DFT results

Compound, Space group, System, Theory, Remark, Surface energy [J/m2]
(101̄0) beta-Cr₂N surface, P3̄1m, 4.1 Å thick, MACE-MPA-0 (machine-learned potential), -, 2.3
(101̄1) rhombohedral Ga₂Ag₂Mg₂Ba surface, R3̄m, 11.6 Å thick, LDA, doubtful: it includes the strain energy of another functional's geometry, 1.0
IrCu3, R-3m, "(11-20) surface, 3.9 Å film", PBEsol, -, 2.3
(101̄0) hexagonal AlYSi surface, P6̄2m, 18.1 Å thick, r2SCAN, -, 1.2
(001) orthorhombic PtPu surface, Cmcm, 8.5 Å thick, PET-OMat-S (machine-learned potential), -, 1.1
Ca3PdAl3Ge2, P-62m, "(10-10) surface, 12.0 Å film", HSE06, doubtful: it includes the strain energy of another functional's geometry, 1.1
La3Ag3In, P-1, "(010) surface, 11.2 Å film", SevenNet-0 (machine-learned potential), -, 0.5
(112̄0) trigonal Zn₂MgSrGe₂ surface, P3̄m1, 4.3 Å thick, PET-OMat-S (machine-learned potential), -, 0.6